Calculated properties

OH-covered a-SiO2 with 4.1 OH nm⁻², reaction O-H* + O-B(OH)2* → (O)2B(OH)* + H2O (condensation; following O-H* + BCl3 → O-BCl2* + HCl and then O-BCl2* + H2O → O-BCl(OH)* + HCl and then O-BCl(OH)* + H2O → O-B(OH)2* + HCl; the grafted B is bonded to one O of the surface), 1.45 nm² cell by r²SCAN+rVV10 (remark: not checked against measurements; one patch of a glass that a learned potential made) → reaction energy ΔEr to the isolated products 0.32 eV, reaction energy including product desorption, at the best site found 0.15 eV, pre-desorption reaction energy (to adsorbed products) -0.15 eV, product desorption energy 0.47 eV
near-interface Si dangling bond backed by three Si, Al2O3 on Si(001), 0.5 Å into the Si from interface 2, the lower (001) face of Si against Al2O3, total charge 0, reaction: Si-H + H′2 → Si-H′ + HH′ by r2SCAN (remark: one path at one site in one model; the same calculation in HSE06 missed its lab check) → E(initial) w.r.t. isolated passivated site (q = 0) + gas-phase H2 0.08 eV, E(TS) w.r.t. isolated passivated site (q = 0) + gas-phase H2 2.65 eV, product-state energy referenced to the isolated neutral passivated defect and gaseous H2 0.18 eV
hydroxylated monoclinic HfO2(-111), with 2.3 terminal OH and 2.3 bridging OH per nm², band of the C-C stretch of CH2 bonded to C and Si (mixed with the C-C stretch of CH3 bonded to C; rock of CH3 bonded to C; the lower in wavenumber of 2 such; one mode per cell) at the reacting site after the step O-H* + Si(nPr)Cl3 → O-Si(nPr)Cl2* + HCl, 1.3 nm² cell by PBEsol (remark: not checked against measurements; the product may have lower forms) → IR intensity per cell with the field normal to the surface 11 km/mol
amorphous Ga-Zn oxide (Ga:Zn = 2:1), Ga atom (bonded to 4 O; 3.62 Å from the defect) at an O vacancy (charge +2; the missing O was bonded to 2 Ga and 1 Zn; nearest metals Zn at 1.7 Å, Ga at 2.2 Å, Ga at 2.6 Å, Ga at 3.1 Å and Zn at 3.1 Å) by HSE06 on r²SCAN geometries (remark: such values missed their lab check; a learned potential made the glass; includes a lasting rearrangement of the glass) → ⁷¹Ga C_Q -24.4 MHz
monoclinic ZrO2, F interstitial neighboring Cl replacing O, charge -1, spin 1/2, on the O site with 3 Zr at a mean 2.09 Å, about C1 symmetry, nucleus: Zr with 7 O at 2.04 to 2.35 Å and 1 Cl at 3.26 Å, 4.01 Å from the atom with the most spin by DD-PBE0 on HSE06 geometries → ∫(ρ↑ − ρ↓) dV over the atom's Voronoi cell 0.027 electrons
an adlayer of CH2CHCH2 on Ir(100), 1.19 nm² cell by rev-vdW-DF2 → E_f per adsorbate at 0.8 nm⁻² (average, referenced to CH4(g) and H2(g)) 1.23 eV, E_f per adsorbate at 1.7 nm⁻² (average, referenced to CH4(g) and H2(g)) 1.24 eV, E_f per adsorbate at 2.5 nm⁻² (average, referenced to CH4(g) and H2(g)) 1.25 eV, E_f per adsorbate at 3.4 nm⁻² (average, referenced to CH4(g) and H2(g)) 1.25 eV, E_f per adsorbate at 4.2 nm⁻² (average, referenced to CH4(g) and H2(g)) 1.49 eV, E_f per adsorbate at 5.0 nm⁻² (average, referenced to CH4(g) and H2(g)) 1.84 eV
V solute at the Cu(111)∥bcc-Ta(110) CSL interface, one solute atom per 0.78 nm², matched at 14:10 surface cells, rotated by 10.2°, Ta strained by 3.1% and -2.7% by r2SCAN (remark: this method missed its lab check; an idealized interface, with no sites tried inside the Ta; the conductor would break within itself first) → Δ(2γ_int) per solute atom in the Rice-Wang model, solute on the Ta fracture surface (negative = embrittling) 0.37 eV, change in work of separation per area for cleavage that leaves the solute on tantalum 0.08 J/m²
alpha-Al2O3 [R-3c], Hf replacing Al neighboring Ge replacing Al, charge -1, spin 1/2, about C3 symmetry, nucleus: O with 4 Al at 1.81 to 2.02 Å, 4.2 Å from the atom with the most spin, mean of 3 alike by r²SCAN on HSE06 geometries → ∫(ρ↑ − ρ↓) dV over the atom's Voronoi cell 0.003 electrons
Si, Al interstitial, charge +2, 1 unpaired electron, no free-carrier scattering, 1e20 defects/cm³ by r²SCAN + T-matrix and Boltzmann transport (remark: this method missed its lab check on dopants that give free carriers; leaves out scattering by the defect's spin or reorientation) → mode-averaged phonon-defect scattering rate at 1 THz with only the interatomic force constants (IFCs) perturbed 0.0059 ns⁻¹, mode-averaged phonon-defect scattering rate at 1.5 THz with only the interatomic force constants (IFCs) perturbed 0.034 ns⁻¹, mode-averaged phonon-defect scattering rate at 2 THz with only the interatomic force constants (IFCs) perturbed 0.15 ns⁻¹, mode-averaged phonon-defect scattering rate at 3 THz with only the interatomic force constants (IFCs) perturbed 2.7 ns⁻¹, mode-averaged phonon-defect scattering rate at 4 THz with only the interatomic force constants (IFCs) perturbed 29 ns⁻¹, mode-averaged phonon-defect scattering rate at 6 THz with only the interatomic force constants (IFCs) perturbed 40 ns⁻¹
Ni(CH2CHCH2)2 adsorbed on Ni-terminated δ-Ni2Si(100) (axes b < a < c) precovered with 8.6 SiCl per nm², 1.05 nm² cell by rev-vdW-DF2 (remark: the layer has a lower arrangement that the search missed) → largest Ni-C bond length inside the adsorbate 2.02 Å, carbon–carbon bond length in the adsorbate 1.41 Å
amorphous In-Zn oxide (In:Zn = 1:2), Zn atom (bonded to 4 O at 1.96 to 1.99 Å), defect-free, quenched sample 5 by LAK on r²SCAN geometries (remark: such values missed their lab check; a learned potential made the glass) → ⁶⁷Zn quadrupolar coupling constant C_Q 13.7 MHz
grain boundary diffusion of S along the Σ5 (210)[001] symmetric tilt grain boundary in fcc Rh by PBEsol (remark: the same calculation in r2SCAN missed its lab check) → Em of the S–vacancy complex on Rh sites, ∥ [001] 1.04 eV, Em of the S–vacancy complex on Rh sites, ∥ [1-20] 1.53 eV, Em(S_i) along [001], interstitial or interstitialcy 1.12 eV, Em(S_i) along [1-20], interstitial or interstitialcy 1.53 eV
gas-phase abstraction pathway from SiH2I2 + F to SiHI2 + HF by CCSD(T)//ωB97X-D3(BJ) → molar reaction enthalpy ΔrH at T = 298 K -200.4 kJ mol⁻¹
reactant complex of the gas-phase protolysis NiCp2 + CH3C(O)OH → Ni(CH3C(O)O)Cp + CpH, triplet by ωB97X-D3(BJ) → nickel–carbon distance for the bond that the reaction cleaves 2.19 Å, Ni-C Mayer bond order (bond broken by the reaction) 1.92, hydrogen–oxygen distance for the bond that the reaction cleaves 0.98 Å, H-O Mayer bond order (bond broken by the reaction) 0.91, Ni-O bond distance (bond that forms during the reaction) 3.73 Å, MBO(Ni–O) for the bond formed during the reaction 0.00
amorphous Ga2O3, Ga atom (bonded to 4 O; 3.33 Å from the defect) at an O vacancy holding one H (charge -1; as H on metal; the missing O was bonded to 3 Ga; nearest metals Ga at 1.6 Å, Ga at 1.9 Å, Ga at 2.1 Å, Ga at 3.2 Å and Ga at 3.4 Å) by r2SCAN (remark: such values missed their lab check; a learned potential made the glass; metals trap two of the electrons) → ⁷¹Ga C_Q 33.5 MHz, electric-field-gradient (EFG) asymmetry η 0.60
reaction Ru(C6H6)(tmm)* → Ru(CH2C(CH)CH2)(C6H6)* + H* on Ru(0001) precovered with 10.1 O per nm², 1.59 nm² cell, tmm: trimethylenemethane by harmonic transition-state theory on optB88-vdW//rev-vdW-DF2 (remark: the same calculation in rev-vdW-DF2 missed its lab check on clean surfaces' barriers; any barrier to entering the layer is left out; may be too fast, as any rise to the separated fragments isn't counted) → log10 of the unblocked reaction probability per gas-surface encounter at 300 °C (no blocking by the layer) -2.9
GaN, Pd replacing Ga, charge +1, spin 1, about C3v symmetry, nucleus: Ga with 4 N at 1.93 to 1.98 Å, 3.18 Å from the atom with the most spin, mean of 3 alike by HSE06 (remark: the isotropic part lacks core polarization) → A_iso(⁶⁹Ga) -18.5 MHz, Ga-69 dipolar hyperfine constant A_dip (A∥ = A_iso + 2A_dip) 0.48 MHz
ZrHfO4 [Pc], O interstitial neighboring W replacing Hf, polar orthorhombic phase, Hf and Zr in alternate (001) planes, charge -2, spin 1, about C1 symmetry, nucleus: Hf with 8 O at 2.07 to 2.35 Å, 3.5 Å from the atom with the most spin by HSE06 (remark: hardly checked against measurements for such a metal; the isotropic part lacks core polarization) → principal component of A(¹⁷⁷Hf) with the smallest absolute value 9.23 MHz, ¹⁷⁷Hf A-tensor eigenvalue of intermediate magnitude 9.67 MHz, principal component of A(¹⁷⁷Hf) with the largest absolute value 10.9 MHz
TaTiN2 [I41/amd], Pd replacing Ti, an ordered alloy by optB86b-vdW on r²SCAN geometries (remark: not checked against measurements) → solution energy of Pd relative to bulk Pd and bulk Ti 5.14 eV